First-principles data

[r²SCAN] orthorhombic CaYIr2Rh2 [Imm2]: mean interatomic distance between rhodium and its 6 nearest neighbouring atoms = 2.664 Å